Computed values

amorphous La51Al26Si14Ta9 oxide was studied in a learned potential, where its mass per unit volume equals 5.330 g/cm^3, its total atom concentration equals 68.490 atoms/nm³ and its mean coordination of the cations equals 5.888.
Within DFT-r2SCAN, melt-quenched amorphous Fe61Ti10B29 (at.%) (remark: a learned potential made the glass) is found to have a mass per unit volume of 6.74 g/cm^3.
Within r2SCAN+rVV10, glassy SnO2-SiO2 (molar ratio 73:27) (remark: a learned potential made the glass) is found to have a density (d) of 5.264 g/cm^3, a tensile modulus of 97.654 GPa, an average cation coordination of 5.271, an average distance between bonded atoms of 1.968 Å and a per-atom formation energy of -2.018 eV atom⁻¹.
glassy In2O3–HfO2 (68.1 mol% In2O3, 31.9 mol% HfO2) was studied in r2SCAN+rVV10 (remark: a learned potential made the glass), where its density (d) equals 7.392 g/cm^3, its tensile modulus equals 119.740 GPa, its average cation coordination equals 5.797, its average distance between bonded atoms equals 2.150 Å and its per-atom formation energy equals -2.200 eV atom⁻¹.